First-principles data

| formula | symmetry | system | method | remark | highest Γ-point phonon frequency [cm⁻¹] |
|---|---|---|---|---|---|
| Fe$_{2}$GaB$_{2}$ | Cmmm | - | MACE-MPA-0 (machine-learned potential) | without LO-TO splitting | 885 |
| Nb$_{3}$Au$_{2}$ | I4/mmm | -2.4% biaxial strain in the (001) plane | hybrid DFT (HSE06) | without LO-TO splitting | 259 |
| Ga4AsSb3 | I-42m | - | DFT (PBEsol) | without LO-TO splitting | 240 |
| ilmenite-type zinc metastannate | R$\bar{3}$ | +1.2% uniaxial strain along [0001] | DFT (PBEsol) | without LO-TO splitting | 603 |
| LaCrSi$_{2}$ | Cmcm | - | SevenNet-0 (machine-learned potential) | not the ground state; without LO-TO splitting | 312 |
| β-strontium aluminate | P6$_{3}$22 | - | DFT (PBEsol) | without LO-TO splitting | 1013 |
| CdHg2Zn2S5 | R3m | - | SevenNet-0 (machine-learned potential) | without LO-TO splitting | 294 |
| Pb$_{3}$MgSnS$_{5}$ | R3m | - | DFT (PBEsol) | without LO-TO splitting | 275 |